Crystal, Space group, Functional, m_e* [m_e]
CsEuBrCl2, "P4/mbm, tetragonal", r2SCAN+rVV10, 0.64